With HSE06 on r2SCAN geometries, we obtain for an O atom (neighbours Zn at 1.87 Å (which has 3 O), Ga at 1.94 Å (5 O), In at 2.18 Å (6 O), Ga at 2.20 Å (5 O); 2.79 Å from the defect) at an O vacancy (charge +2; the missing O was bonded to 1 Ga and 2 Zn; nearest metals Zn at 2.2 Å, Zn at 2.4 Å, Ga at 2.5 Å, Ga at 2.7 Å and Ga at 2.7 Å) in a-InGaZnO<sub>4</sub> model prepared by cooling at 270 K/ps (remark: such values missed their lab check; a learned potential made the glass; includes a lasting rearrangement of the glass) a C_Q (e²qQ/h) of ¹⁷O of 0.97 MHz and a quadrupolar asymmetry of 0.49.